Crystal, Symmetry, Method, Remark, Result
ordered NbSe1.5Te0.5, P-6m2, r²SCAN+rVV10, without LO-TO splitting, top optical phonon 290 cm-1
Zr6ScGa2N3, C2/m, r²SCAN+D3(BJ)-ATM, -, energy of formation -1.1 eV/atom
BaSrIr2Ge6, Amm2, LDA, -, volume 20 Å³/atom
Nb2Ru3Co, R-3m, HSE06, -, lowest optical phonon at the zone centre (negative if imaginary) -158.3 cm⁻¹